Relaxed structures from a DFT study of Se on As's site at the As core of the 90° Shockley partial in GaAs (F-43m)

They can include metastable forms and reference structures, such as a clean host or a free molecule. Learned potentials proposed many of the starting structures, and made any amorphous part.

The defect in the dipole's cell (As287Ga288Se, net moment 1 μB), relaxed in r2SCAN:
576
Lattice="19.6274 -19.6999 0.0151 21.968 19.6999 -0.0305 0 0 16.0337" pbc="T T T"
Ga 22.723 -15.996 0.009
As 15.682 -13.531 0.008
As 22.625 -13.539 0.008
Ga 18.004 -12.71 0.01
As 10.979 -10.255 0.019
As 17.969 -10.251 0.009
As 24.879 -10.234 0.002
Ga 20.289 -9.436 0.008
As 20.319 -6.979 0.01
As 27.201 -6.985 0.004
Ga 22.635 -6.158 0.008
Ga 29.502 -6.188 0.017
Ga 8.595 -6.115 0.016
Ga 15.702 -6.141 0.002
As 8.503 -3.659 0.016
As 15.826 -3.685 -0.002
As 22.747 -3.701 0.012
As 29.551 -3.733 0.009
Ga 3.811 -2.866 0.011
Ga 18.185 -2.872 0.006
Ga 25.06 -2.871 0.004
As 18.521 -0.427 0.006
As 25.385 -0.425 -0.004
Ga 1.111 0.415 0.017
Ga 20.838 0.418 -0.005
As 28.159 2.826 -0.003
As 35.448 2.824 0
As 21.138 2.867 0.001
As 14.357 3 -0.007
Ga 16.639 3.749 0.004
Ga 23.467 3.706 0.01
Ga 37.759 3.712 -0.017
As 30.6 6.093 0.03
As 16.708 6.183 0.007
As 23.578 6.161 0.001
Ga 19 6.99 0.001
Ga 25.906 6.975 0.01
Ga 32.938 6.956 -0.004
As 12.131 9.414 -0.014
As 19.021 9.436 0.001
As 25.947 9.435 -0.004
Ga 14.428 10.205 0.023
Ga 21.317 10.265 -0.007
Ga 28.272 10.262 0.01
As 21.28 12.719 -0.014
As 28.246 12.725 -0.009
Ga 16.688 13.463 -0.014
Ga 23.582 13.543 -0.016
As 23.475 15.998 -0.027
Ga 18.854 16.796 -0.024
As 3.451 -0.415 0.075
Ga 7.908 0.398 0.057
Ga 30.563 3.603 0.083
As 14.404 12.643 0.059
Ga 31.862 -3.015 0.186
Ga 13.883 0.618 0.272
As 32.409 -0.622 0.662
Ga 11.639 0.61 1.305
As 34.703 -0.613 1.723
Ga 12.178 -6.049 1.943
As 12.239 -3.568 1.853
As 28.739 -0.463 1.949
As 10.968 2.932 1.897
Ga 8.703 7.013 1.946
As 16.985 -16.817 2.007
Ga 19.289 -15.984 2.013
As 19.172 -13.533 2.011
As 26.046 -13.505 1.989
Ga 14.472 -12.744 2.013
Ga 21.479 -12.715 2.01
As 14.465 -10.263 2.008
As 21.44 -10.26 2.009
As 28.305 -10.256 1.99
Ga 30.614 -9.503 2.001
Ga 9.817 -9.387 2.027
Ga 16.801 -9.434 2.015
Ga 23.742 -9.433 2.01
As 30.603 -7.076 2.005
As 16.837 -6.967 2.021
As 23.768 -6.981 2.01
As 9.828 -6.897 2.015
Ga 19.173 -6.156 2.017
Ga 26.073 -6.172 2.005
As 5.026 -3.67 2.023
As 19.294 -3.696 2.025
As 26.161 -3.716 2.005
Ga 35.102 -3.029 1.992
Ga 21.629 -2.864 2.015
Ga 28.465 -2.923 2.013
Ga 14.681 -2.81 1.982
As 21.916 -0.413 2.018
Ga 17.492 0.408 2.038
Ga 24.25 0.427 1.986
Ga 39.292 0.431 1.97
As 4.238 2.871 1.998
As 17.715 2.865 2.007
As 24.62 2.871 2.007
Ga 34.151 3.573 1.999
Ga 20.016 3.696 2.011
Ga 26.991 3.68 2.013
Ga 6.492 3.754 1.96
Ga 13.21 3.821 1.971
As 27.081 6.145 2.01
As 34.099 6.073 1.991
As 13.268 6.239 2.003
As 20.126 6.151 2.005
Ga 29.432 6.944 2.039
Ga 15.572 6.982 2.011
Ga 22.431 6.987 2.007
As 15.58 9.417 2.022
As 22.47 9.444 2
As 29.462 9.431 2.011
Ga 17.869 10.238 2.006
Ga 24.784 10.27 2
As 17.833 12.685 2.001
As 24.762 12.73 1.992
Ga 20.117 13.521 1.992
Ga 27.079 13.57 1.998
As 20.011 15.974 1.978
Ga 22.289 16.814 1.977
As 21.972 19.271 1.984
Ga 32.889 -6.3 2.103
Ga 7.346 -2.791 2.062
As 15.203 -0.4 2.063
Ga 4.65 0.423 2.064
As 31.699 2.761 2.124
As 32.851 -3.869 2.211
As 7.033 -0.338 2.203
Ga 31.001 0.383 2.397
As 11.751 -0.361 3.634
Ga 35.703 0.411 3.85
Ga 11.191 -2.749 3.914
As 38.086 -0.43 3.902
Ga 27.636 0.396 3.924
Ga 9.856 3.803 3.926
As 9.845 6.234 3.943
As 20.441 -16.824 4.015
Ga 22.733 -15.995 4.02
As 15.677 -13.543 4.011
As 22.62 -13.545 4.015
Ga 18.002 -12.718 4.013
Ga 24.911 -12.722 4.009
As 10.981 -10.261 4.024
As 17.972 -10.26 4.013
As 24.866 -10.276 4.01
Ga 27.16 -9.477 4.001
Ga 13.305 -9.386 4.004
Ga 20.292 -9.442 4.013
As 20.326 -6.985 4.014
As 27.157 -7.044 4.009
As 13.322 -6.898 3.983
Ga 29.465 -6.331 4.011
Ga 22.64 -6.156 4.012
Ga 15.679 -6.11 4.023
Ga 8.673 -5.999 4.025
As 29.453 -3.917 4.001
As 36.237 -3.767 4.014
As 22.756 -3.701 4.012
As 15.772 -3.644 4.035
As 8.699 -3.493 4.03
Ga 3.787 -2.878 4.016
Ga 18.153 -2.852 4.027
Ga 25.069 -2.878 4.006
As 3.449 -0.423 4.017
As 25.331 -0.423 3.994
Ga 1.134 0.421 3.994
As 28.142 2.825 4.032
As 14.283 2.87 3.959
As 21.145 2.87 4.015
As 35.415 2.855 3.983
As 7.573 2.998 3.99
Ga 16.578 3.68 4.005
Ga 23.474 3.709 4.009
Ga 37.754 3.699 3.971
As 16.68 6.133 4.011
As 23.59 6.168 4.008
Ga 32.939 6.947 4.003
Ga 12.134 7.019 4.004
Ga 18.978 6.959 4.008
Ga 25.918 6.995 4.008
As 12.126 9.447 4.01
As 19.011 9.41 4.005
As 25.968 9.462 4.003
Ga 14.437 10.193 4.032
Ga 21.306 10.249 4.004
Ga 28.299 10.304 4.006
As 21.273 12.703 3.996
As 28.306 12.787 3.996
Ga 16.687 13.482 4.009
Ga 23.574 13.529 3.994
As 23.461 15.983 3.983
Ga 18.853 16.817 3.97
As 18.497 -0.408 4.092
Ga 14.049 0.396 4.051
Ga 20.836 0.42 4.05
Ga 30.564 3.607 4.12
As 30.595 6.095 4.066
As 14.422 12.621 4.065
Ga 31.667 -3.047 4.216
Ga 8.07 0.61 4.289
As 31.147 -0.64 4.728
Ga 10.307 0.601 5.329
As 28.859 -0.619 5.779
As 34.796 -0.478 5.897
Ga 39.253 0.418 5.92
As 10.939 2.924 5.907
As 16.96 -16.826 6.009
Ga 19.273 -15.997 6.017
As 19.162 -13.541 6.02
As 26.044 -13.503 6.027
Ga 14.511 -12.7 6.015
Ga 21.471 -12.723 6.02
As 21.433 -10.268 6.02
As 28.308 -10.258 6.005
As 14.486 -10.233 6.004
Ga 30.609 -9.48 6.032
Ga 9.818 -9.389 6.026
Ga 16.819 -9.423 6.016
Ga 23.735 -9.443 6.013
As 16.854 -6.964 6.012
As 23.756 -6.993 6.018
As 30.601 -7.049 6.04
As 9.827 -6.9 6.027
Ga 19.189 -6.153 6.017
Ga 26.062 -6.202 6.016
Ga 12.175 -6.051 6.007
As 26.128 -3.755 6.018
As 5.001 -3.7 6.013
As 19.315 -3.698 6.016
As 12.226 -3.565 6.007
Ga 28.429 -3.025 5.991
Ga 21.651 -2.867 6.019
Ga 35.081 -2.944 5.999
Ga 7.307 -2.811 6.013
As 21.978 -0.419 6.031
Ga 24.297 0.433 6.016
As 4.234 2.876 6.013
As 17.69 2.863 6.019
As 24.616 2.88 6.017
Ga 13.229 3.715 5.973
Ga 20.006 3.688 6.013
Ga 26.97 3.699 6.006
Ga 34.234 3.689 6.025
Ga 6.498 3.756 6.019
As 20.119 6.147 6.014
As 13.253 6.164 5.993
As 27.076 6.16 6.016
As 34.157 6.153 6.004
Ga 8.708 7.003 5.965
Ga 15.553 6.953 6.015
Ga 22.427 6.979 6.009
Ga 29.418 6.979 6.037
As 15.575 9.393 6.03
As 22.467 9.435 6.008
As 29.456 9.453 6.017
Ga 17.866 10.219 6.007
Ga 24.781 10.257 6.007
As 17.84 12.665 6
As 24.752 12.715 5.999
Ga 20.116 13.528 5.996
Ga 27.067 13.547 5.995
As 20.01 15.986 5.978
Ga 22.291 16.825 5.983
As 21.979 19.284 5.961
Ga 32.899 -6.295 6.078
As 32.869 -3.862 6.142
Ga 14.636 -2.781 6.061
As 6.752 -0.402 6.095
Ga 4.473 0.414 6.054
Ga 17.308 0.419 6.085
As 31.907 2.819 6.131
As 14.918 -0.331 6.205
Ga 32.561 0.429 6.399
As 10.198 -0.387 7.638
Ga 10.813 -2.774 7.914
Ga 27.895 0.4 7.934
Ga 35.931 0.382 7.871
Ga 9.871 3.772 7.927
As 20.431 -16.826 8.024
Ga 22.723 -15.996 8.026
As 15.683 -13.531 8.023
As 22.625 -13.539 8.024
Ga 18.005 -12.709 8.027
Ga 24.907 -12.678 8.018
As 10.983 -10.248 8.034
As 17.972 -10.249 8.025
As 24.879 -10.234 8.019
Ga 13.318 -9.412 8.013
Ga 20.293 -9.434 8.025
Ga 27.183 -9.434 8.009
As 20.326 -6.975 8.027
As 27.203 -6.986 8.022
As 13.355 -6.941 7.99
Ga 22.644 -6.154 8.026
Ga 29.507 -6.196 8.042
Ga 8.595 -6.115 8.032
Ga 15.705 -6.138 8.019
As 36.237 -3.797 7.983
As 8.502 -3.659 8.033
As 15.83 -3.683 8.015
As 22.766 -3.693 8.027
As 29.561 -3.737 8.037
Ga 3.811 -2.866 8.028
Ga 18.189 -2.869 8.024
Ga 25.089 -2.872 8.025
As 18.529 -0.424 8.025
As 25.503 -0.426 7.954
As 38.231 -0.438 7.957
Ga 1.109 0.415 8.034
Ga 20.85 0.418 8.014
As 28.196 2.845 7.986
As 35.448 2.823 8.006
As 7.628 2.879 8
As 21.138 2.868 8.022
As 14.355 3.001 8.011
Ga 23.465 3.708 8.012
Ga 37.759 3.71 7.998
Ga 16.636 3.752 8.021
As 30.606 6.114 8.031
As 9.839 6.206 7.965
As 16.706 6.185 8.024
As 23.578 6.162 8.02
Ga 12.135 6.984 7.995
Ga 18.998 6.993 8.017
Ga 25.907 6.973 8.018
Ga 32.947 6.966 8.008
As 12.129 9.415 8.008
As 19.02 9.438 8.017
As 25.947 9.433 8.018
Ga 14.431 10.193 8.033
Ga 21.316 10.266 8.01
Ga 28.272 10.262 8.023
As 21.28 12.72 8.003
As 28.246 12.725 8.009
Ga 16.689 13.461 7.997
Ga 23.582 13.544 8.002
As 23.475 15.998 7.99
Ga 18.855 16.797 7.984
As 3.45 -0.415 8.092
Ga 7.908 0.398 8.075
Ga 30.596 3.635 8.08
As 14.41 12.627 8.063
Ga 31.878 -3.027 8.2
Ga 13.879 0.62 8.291
As 32.446 -0.633 8.656
Ga 11.637 0.611 9.324
As 34.721 -0.624 9.741
As 12.239 -3.567 9.87
As 10.966 2.932 9.915
As 16.983 -16.817 10.022
Ga 19.288 -15.985 10.029
As 19.173 -13.532 10.028
As 26.045 -13.504 10.007
Ga 14.482 -12.738 10.029
Ga 21.479 -12.713 10.027
As 14.47 -10.258 10.024
As 21.443 -10.258 10.026
As 28.304 -10.254 10.01
Ga 30.61 -9.497 10.024
Ga 9.82 -9.387 10.042
Ga 16.806 -9.43 10.032
Ga 23.745 -9.429 10.027
As 30.6 -7.069 10.036
As 16.842 -6.963 10.038
As 23.775 -6.976 10.028
As 9.828 -6.896 10.032
Ga 19.18 -6.153 10.033
Ga 26.081 -6.165 10.027
Ga 12.179 -6.049 9.96
As 5.025 -3.67 10.041
As 19.306 -3.692 10.039
As 26.183 -3.707 10.03
Ga 35.119 -3.041 10.002
Ga 21.644 -2.862 10.028
Ga 14.682 -2.809 9.998
As 21.97 -0.412 10.015
As 28.826 -0.448 10.004
Ga 24.331 0.407 9.967
Ga 39.279 0.429 9.979
As 4.238 2.872 10.015
As 17.712 2.868 10.025
As 24.619 2.861 10.019
Ga 34.176 3.586 10.012
Ga 20.013 3.7 10.026
Ga 26.959 3.683 9.953
Ga 6.492 3.755 9.977
Ga 13.208 3.821 9.988
As 27.092 6.14 10.03
As 34.11 6.083 10.004
As 13.267 6.24 10.02
As 20.122 6.154 10.022
Ga 29.444 6.947 10.04
Ga 8.703 7.014 9.965
Ga 15.571 6.984 10.028
Ga 22.427 6.99 10.02
As 15.579 9.418 10.04
As 22.468 9.446 10.017
As 29.463 9.432 10.028
Ga 17.867 10.24 10.022
Ga 24.782 10.272 10.017
As 17.831 12.687 10.016
As 24.76 12.732 10.01
Ga 20.114 13.523 10.008
Ga 27.078 13.57 10.015
As 20.006 15.976 9.992
Ga 22.285 16.815 9.992
As 21.963 19.272 9.997
Ga 32.899 -6.328 10.105
Ga 28.495 -2.918 10.055
Ga 7.345 -2.791 10.08
As 15.204 -0.399 10.079
Ga 4.649 0.423 10.081
Ga 17.492 0.41 10.053
As 31.726 2.774 10.113
As 32.883 -3.91 10.197
As 7.032 -0.338 10.22
Ga 31.124 0.385 10.412
As 11.751 -0.361 11.651
Ga 11.19 -2.75 11.93
As 38.086 -0.431 11.921
Ga 35.701 0.404 11.878
Ga 9.856 3.804 11.943
As 20.441 -16.823 12.032
Ga 22.733 -15.993 12.037
As 15.679 -13.544 12.029
As 22.621 -13.542 12.032
Ga 18.003 -12.718 12.031
Ga 24.912 -12.717 12.026
As 10.984 -10.256 12.041
As 17.973 -10.26 12.03
As 24.87 -10.269 12.029
Ga 27.165 -9.464 12.02
Ga 13.31 -9.384 12.021
Ga 20.293 -9.441 12.03
As 20.329 -6.984 12.031
As 27.166 -7.028 12.032
As 13.324 -6.897 12
Ga 29.467 -6.283 12.038
Ga 22.643 -6.156 12.031
Ga 15.681 -6.108 12.039
Ga 8.673 -6.001 12.043
As 36.239 -3.77 12.035
As 22.76 -3.701 12.03
As 15.775 -3.643 12.049
As 8.699 -3.494 12.047
Ga 3.784 -2.877 12.033
Ga 18.157 -2.851 12.039
Ga 25.078 -2.888 12.036
As 3.445 -0.423 12.033
As 25.343 -0.428 12.017
Ga 27.688 0.247 12.041
Ga 1.128 0.421 12.009
Ga 20.857 0.417 12.046
As 14.281 2.87 11.976
As 21.147 2.869 12.026
As 35.417 2.851 12.003
As 7.572 2.999 12.007
Ga 16.576 3.682 12.022
Ga 23.473 3.71 12.024
Ga 37.756 3.697 11.99
As 16.678 6.137 12.03
As 9.845 6.235 11.961
As 23.586 6.167 12.021
Ga 12.134 7.021 12.022
Ga 18.975 6.962 12.025
Ga 25.911 6.992 12.021
Ga 32.962 6.955 12.021
As 12.127 9.448 12.028
As 19.008 9.413 12.022
As 25.968 9.459 12.017
Ga 21.303 10.251 12.021
Ga 28.3 10.301 12.024
As 21.27 12.706 12.013
As 28.306 12.784 12.013
Ga 16.686 13.481 12.027
Ga 23.57 13.532 12.01
As 23.456 15.985 11.999
Ga 18.852 16.816 11.988
As 29.491 -3.864 12.052
As 18.512 -0.407 12.096
Ga 14.048 0.396 12.066
Se 28.154 2.824 12.051
Ga 30.732 3.664 12.147
As 30.601 6.124 12.085
Ga 14.437 10.195 12.053
As 14.421 12.622 12.086
Ga 31.747 -3.04 12.185
Ga 8.07 0.61 12.306
As 31.345 -0.669 12.593
Ga 10.307 0.6 13.346
As 34.843 -0.48 13.95
Ga 39.253 0.416 13.941
As 10.939 2.924 13.924
As 16.96 -16.826 14.029
Ga 19.273 -15.997 14.034
As 19.163 -13.541 14.038
As 26.045 -13.502 14.044
Ga 14.513 -12.703 14.033
Ga 21.472 -12.721 14.038
As 21.435 -10.265 14.037
As 28.309 -10.255 14.022
As 14.485 -10.236 14.022
Ga 30.609 -9.472 14.047
Ga 9.819 -9.391 14.047
Ga 16.818 -9.425 14.032
Ga 23.737 -9.436 14.03
As 16.852 -6.966 14.028
As 23.762 -6.985 14.037
As 9.827 -6.902 14.044
Ga 19.186 -6.155 14.033
Ga 26.067 -6.179 14.036
Ga 12.175 -6.052 14.025
As 5 -3.7 14.028
As 19.31 -3.7 14.03
As 26.154 -3.732 14.046
As 12.226 -3.565 14.023
Ga 21.645 -2.871 14.034
Ga 28.44 -2.903 14.02
Ga 35.088 -2.947 14.028
Ga 7.306 -2.811 14.029
As 28.932 -0.511 13.963
As 21.963 -0.421 14.04
Ga 24.279 0.417 14.041
As 4.234 2.877 14.029
As 17.691 2.862 14.032
As 24.606 2.869 14.028
Ga 13.229 3.714 13.989
Ga 20.007 3.686 14.028
Ga 34.242 3.682 14.048
Ga 6.498 3.758 14.036
As 20.118 6.145 14.028
As 34.157 6.147 14.026
As 13.254 6.164 14.009
As 27.078 6.165 14.025
Ga 8.709 7.006 13.982
Ga 15.552 6.958 14.035
Ga 22.426 6.978 14.028
As 22.466 9.434 14.023
As 29.456 9.45 14.037
Ga 17.865 10.221 14.027
Ga 24.779 10.257 14.022
As 17.837 12.666 14.021
As 24.751 12.715 14.013
Ga 20.114 13.529 14.014
Ga 27.066 13.546 14.011
As 20.007 15.986 13.999
Ga 22.288 16.825 14.002
As 21.979 19.285 13.979
As 30.603 -7.042 14.055
Ga 32.9 -6.283 14.102
Ga 14.637 -2.781 14.076
As 6.751 -0.402 14.11
Ga 4.472 0.414 14.069
Ga 17.315 0.417 14.093
Ga 26.935 3.718 14.106
Ga 29.426 6.975 14.077
As 15.573 9.399 14.053
As 32.873 -3.854 14.164
As 14.923 -0.331 14.217
As 31.913 2.793 14.177
Ga 32.588 0.39 14.375
As 10.198 -0.387 15.654
Ga 10.814 -2.774 15.93
Ga 27.742 0.382 15.931
Ga 35.955 0.39 15.912
Ga 9.872 3.772 15.944
As 20.432 -16.826 16.041
Ga 24.907 -12.677 16.035
Ga 13.314 -9.416 16.03
Ga 27.183 -9.432 16.025
As 13.353 -6.944 16.007
As 36.234 -3.797 16.015
As 38.246 -0.438 15.988
As 7.629 2.879 16.016
As 9.84 6.206 15.98
Ga 12.136 6.983 16.01
